Simulation summary

[r²SCAN+rVV10] a shorted capacitor of polar (Pca21) Hf0.5Zr0.5O2 (001) between Mo(110) electrodes, 8 cation planes thick, ordered alloy, bcc Mo strained to fit the film, abrupt single-domain model, polarization counted from cubic fluorite, with Ta in place of the metal of the electrode's first plane at its top interface, polarized toward the top interface, at the interface that the polarization points toward (remark: not checked against measurements; the film reconstructed here): O(film)–Ta(electrode) contacts per unit interface area = 13.9 per nm², closest O(film)···Ta(electrode) contact = 2.04 Å, mean contact distance d(O_film–Ta_electrode) = 2.18 Å, Zr(film)–Ta(electrode) contacts per unit interface area = 15.1 per nm², closest Zr(film)···Ta(electrode) contact = 2.88 Å, mean contact distance d(Zr_film–Ta_electrode) = 3.31 Å